* molybdenum cobalt gallium carbide MoCoGaC (space group P-6m2, no. 187): PBEsol (remark: without LO-TO splitting) highest zone-center phonon 651 cm⁻¹